Simulation summary

dried amorphous SiO₂ substrate with exposed, strained silicon sites and 1.4 × 10¹⁴ free OH groups per cm², C atom (bonded to 3 H and C; 0.4 Å below the adsorbate-free surface's top heavy atom; one of 2 alike) of intact adsorbed AlEt3, coverage 0.69 per nm² by r²SCAN+rVV10 (remark: one small patch, and a learned potential made the glass; the surface is metastable, as it has a lower form; at best metastable, as a reacted form is lower) -> C-H bond distance 1.10 Å, bond length d(C-C) 1.54 Å